Crystal & Theory & Remark & Energy of the singlet state with respect to the triplet state [kJ mol⁻¹] \\
\hline
gaseous V(CH3NCH2)(N(CH3)2)3 & PW6B95-D3(BJ)//ωB97X-D3(BJ) & a ground state's spin is unsure & 13.1 \\